DFT results

InIrRhZn [P-43m]
functional: DFT-PBEsol
remark: doubtful
electronic DOS in a window of about ±0.4 eV centered on the Fermi energy: 0.367 states/eV per atom

ordered Ta$_{0.5}$Nb$_{0.5}$C [R3m], O$_\text{C}$ defect (site 2 of 8), 4.17% O doping
functional: MS-PBEl
electronic DOS in a window of about ±0.4 eV centered on the Fermi energy: 0.321 states/eV per atom

CoNi$_7$ [P-6m2], Co$_\text{Ni}^{0}$ defect (site 3 of 3), supercell of 24 atoms
functional: hybrid DFT (HSE06)
remark: doubtful: the cells may be in different spin or electronic states, so their differences needn't come from the stated change
electronic DOS in a window of about ±0.4 eV centered on the Fermi energy: 0.281 states/eV per atom
spin polarization ratio near the Fermi energy: -31.33 %
total spin magnetic moment of the cell: 24.32 μ_B
highest spin moment of any atom: 2.185 μ_B

Pd$_5$Ti$_2$ [C2/c]
functional: hybrid DFT (HSE06)
electronic DOS in a window of about ±0.4 eV centered on the Fermi energy: 0.504 states/eV per atom

Ti4IrAu [P4/mmm]
functional: optPBE-vdW
electronic DOS in a window of about ±0.4 eV centered on the Fermi energy: 0.657 states/eV per atom

BaPtAl6 [P4/mmm]
functional: OFR2
electronic DOS in a window of about ±0.4 eV centered on the Fermi energy: 0.287 states/eV per atom

γ-MoC [P-6m2], Ta substituting for Mo, 1 in 18
functional: SOGGA
electronic DOS in a window of about ±0.4 eV centered on the Fermi energy: 0.260 states/eV per atom

Ba$_3$In$_4$Ir$_4$ [I-42m], N$_\text{i}^{0}$ defect, supercell of 33 atoms
functional: BEEF-vdW
electronic DOS in a window of about ±0.4 eV centered on the Fermi energy: 0.650 states/eV per atom

Hf$_2$ScZn$_9$ [C2/m]
functional: DFT (r2SCAN)
electronic DOS in a window of about ±0.4 eV centered on the Fermi energy: 0.586 states/eV per atom

Fe2CoGaC [P2/m]
functional: r2SCAN+rVV10
electronic DOS in a window of about ±0.4 eV centered on the Fermi energy: 0.574 states/eV per atom
spin polarization ratio near the Fermi energy: -42.20 %
highest spin moment of any atom: 2.155 μ_B

Al$_7$Co$_4$NiPt$_2$ [Pm]
functional: DFT (r2SCAN)
electronic DOS in a window of about ±0.4 eV centered on the Fermi energy: 0.275 states/eV per atom
spin polarization ratio near the Fermi energy: 26.34 %
highest spin moment of any atom: 0.940 μ_B
energy relative to the composition-weighted average of Pt$_2$Ni$_5$Al$_7$ and Pt$_2$Co$_5$Al$_7$ in their P2/m forms: -7.717 meV per atom

AgMgZn [P-6m2], Li$_\text{Zn}$ defect, 1 out of 12
functional: DFT-PBEsol
electronic DOS in a window of about ±0.4 eV centered on the Fermi energy: 0.274 states/eV per atom

O$_{12}$V$_6$W [R-3]
functional: DFT-PBEsol
electronic DOS in a window of about ±0.4 eV centered on the Fermi energy: 0.596 states/eV per atom
spin polarization ratio near the Fermi energy: 81.55 %
highest spin moment of any atom: 1.524 μ_B

Ag3AsSe4 [P-43m], S substituting for Se, 1 in 16
functional: DFT (LDA)
electronic DOS in a window of about ±0.4 eV centered on the Fermi energy: 0.444 states/eV per atom

Ag$_2$Mg$_3$Y$_3$Zn [P31m]
functional: HSE12
electronic DOS in a window of about ±0.4 eV centered on the Fermi energy: 0.545 states/eV per atom

Cu$_4$Sc$_3$Sn$_2$ [P31m], Va$_\text{Sc}^{0}$ defect, supercell of 27 atoms
functional: r2SCAN+SOC
electronic DOS in a window of about ±0.4 eV centered on the Fermi energy: 0.571 states/eV per atom

Ga$_4$Mn$_3$ [R-3m], Va$_\text{Ga}^{0}$ defect (11-fold site), supercell of 28 atoms
functional: optPBE-vdW
electronic DOS in a window of about ±0.4 eV centered on the Fermi energy: 0.642 states/eV per atom
spin polarization ratio near the Fermi energy: -34.12 %
total spin magnetic moment of the cell: 30.25 μ_B
highest spin moment of any atom: 2.850 μ_B

Pt$_2$Se$_8$SnTa [Pm], Ta$_\text{Pt}^{0}$ defect (site 1 of 2), supercell of 24 atoms
functional: r2SCAN+D3(BJ)
electronic DOS in a window of about ±0.4 eV centered on the Fermi energy: 0.310 states/eV per atom

MoRh$_2$ [Pnma]
functional: BEEF-vdW
electronic DOS in a window of about ±0.4 eV centered on the Fermi energy: 0.717 states/eV per atom

TaMoCuAl8 [Cm], neutral Mo-on-Al antisite (next to 7 Al, 3 Cu and 2 Mo), 33-atom cell
functional: HISS
electronic DOS in a window of about ±0.4 eV centered on the Fermi energy: 0.220 states/eV per atom

PdAl [P213]
functional: r2SCAN+SOC
electronic DOS in a window of about ±0.4 eV centered on the Fermi energy: 0.260 states/eV per atom

scandium digermanide (ScGe$_2$) [P2$_1$/m]
functional: DFT (r2SCAN)
electronic DOS in a window of about ±0.4 eV centered on the Fermi energy: 0.390 states/eV per atom
Voigt–Reuss–Hill shear modulus: 57.25 GPa
VRH-averaged elastic modulus E: 140.1 GPa
ν$_H$: 0.223
isotropic aggregate V$_P$: 5.302 km s⁻¹
transverse elastic wave velocity in the polycrystal: 3.164 km s⁻¹

Al$_3$W [Pmm2], W$_\text{Al}^{0}$ defect (site 1 of 3), supercell of 32 atoms
functional: DFT (r2SCAN)
electronic DOS in a window of about ±0.4 eV centered on the Fermi energy: 0.361 states/eV per atom

Ag$_3$CuGe$_4$P$_4$S$_4$ [R3m]
functional: SCAN+rVV10
electronic DOS in a window of about ±0.4 eV centered on the Fermi energy: 0.102 states/eV per atom